Formula  System  Method  Maximum Hirshfeld spin population on a single dimethylamido ligand  Hirshfeld ρ<sub>s</sub>(OH ligand)
gaseous La(NMe2)2(OH)⁺  doublet, cation of: bis(dimethylamido)(hydroxo)lanthanum  ωB97X-D3(BJ)  0.95  0.00